| crystal | system | theory | remark | result |
|---|---|---|---|---|
| an adatom of Bi on free-standing monolayer h-BN | - | dielectric-dependent range-separated hybrid r²SCAN | - | stable charge state at midgap Fermi level 0.00 e; upper end of the range of stable charges 1 e; lowest accessible stable charge state q -1 e |
| bare Cu(100) surface | ordered monolayer of the carboxylic acid C11H5F17O2 (R-COOH → RCOO* + ½ H2, R = 1H,1H,2H,2H-perfluorodecyl) | r²SCAN+rVV10 on rev-vdW-DF2 geometries | not checked against measurements; a small difference, which magnifies errors | differential reaction energy per molecule from 2.25 to 2.63 molecules/nm² (negative = favorable) -1.9 eV; differential reaction energy per molecule from 2.63 to 3.16 molecules/nm² (negative = favorable) -1.2 eV |
| the aqueous cleavage of the Y-O bond of Y(OH)2(H2O)-OSi(OH)3 (a cluster model of a silicate of Y) by acid hydrolysis with H3O⁺ | 3 further explicit waters, etchant at 1 mol/L, hydrolysis | PBE0-D3(BJ)/SMD//B3LYP-D4 | this method missed its lab check; includes the metal's uptake of water; the metal may hold too few waters; forms with a further bridge, which can be much lower, were left out | ΔG(separated reactants → reactant complex) at 25 °C -78.7 kJ mol⁻¹; free energy change from the separate reactants to the Y-O bond-breaking transition state at 25 °C -44.3 kJ mol⁻¹; Gibbs energy ΔG of the post-reactive complex relative to the reactants at infinite separation (25 °C) -58.9 kJ mol⁻¹ |
| a-InGaZnO₄ (low density, 5.24 g/cc) | Ga atom (bonded to 4 O; 2.96 Å from the defect) at an O vacancy holding one H (charge +1; as H on metal; the missing O was bonded to 2 In and 1 Ga; nearest metals In at 2.0 Å, Ga at 2.0 Å, In at 2.1 Å, Ga at 3.0 Å and In at 3.5 Å) | r2SCAN meta-GGA | such values missed their lab check; a learned potential made the glass | ⁷¹Ga C_Q 15.7 MHz; EFG tensor asymmetry 0.22 |